monoclinic HfO2 (P21/c), La on Hf's site, net spin 2 μB at charge +1 and 1 μB at charge 0
functional: DD-r2SCAN
remark: the same atoms are lower as another defect; the host also self-traps holes; from an extrapolated curve; such barriers missed their lab check, and real ones can be far lower
ΔEb for hole capture, q = 0 (classical, from potential energy curves along the configuration coordinate): 0.02 eV
nonradiative hole capture barrier in the Marcus approximation, charge state 0 before capture: 0.05 eV